Simulation summary

[DFT-HSE06] interstitial carbon near the 4H-SiC(1-100)/SiO2 interface, amorphous SiO2 side of interface 2, depth 1.0 Å, bound to 1 C and 3 Si in the +2 charge state, 1 C and 2 Si in the -2 state (remark: one site in one model; a metastable level; includes a wider rearrangement of the stack; the defect moves or rebonds away from this site; not converged with the cell's size; this method missed its lab check): transition level above valence band of 4H-SiC (+1/0) = 0.01 eV, transition level below conduction band of 4H-SiC (+1/0) = 3.13 eV, transition level above valence band of amorphous SiO2 (+1/0) = 2.48 eV, transition level below conduction band of amorphous SiO2 (+1/0) = 4.99 eV